formula	space group	case	functional	result
Ba2 Pt3 Sb3 Sr1	R32	tin on the antimony site, substitution level 1/12	PBEsol	substitution energy 0.53 eV
Ge2 Si2 Ti1 Zr1	P2	-	PBE	volume per atom 16.5 Å³/atom